formula & symmetry & method & remark & energy relative to the composition-weighted average of SnGeS$_4$ and SnGeTe$_4$ in their I$\bar{4}$ forms [meV/atom] \\
\hline
triclinic SnGeTe$_3$S & No. 1 & PET-MAD-S 1.6+D3(BJ) (machine-learned potential) & doubtful: the cell and its end members may not have kept one structure & 9.380 \\